r2SCAN run on As6Ga7InP2 in Cmm2 finished: a = 8.011 Å, lattice constant b = 8.012 Å, cell length c = 11.34 Å
PBEsol run on Al2CrCu in P4/mmm, vanadium dopant on a chromium site, 1 out of 8 finished: a = 3.908 Å, cell length c = 3.373 Å, ⟨d_NN⟩ (dopant site, 12-fold coordination) = 2.659 Å, atomic volume change ΔΩ/Ω_0 = 0.544 %
r2SCAN run on CdSeTeZn in Pmn21, point defect In(Zn), 1 out of 8 finished: a = 4.370 Å, lattice constant b = 8.777 Å, cell length c = 6.072 Å, ⟨d_NN⟩ (dopant site, 4-fold coordination) = 2.807 Å, atomic volume change ΔΩ/Ω_0 = 2.522 %
r2SCAN run on layered perovskite O4Sr2V, point defect Cu(V), 1 out of 5 finished: a = 3.853 Å, cell length c = 12.47 Å, ⟨d_NN⟩ (dopant site, 6-fold coordination) = 2.042 Å, atomic volume change ΔΩ/Ω_0 = 1.186 %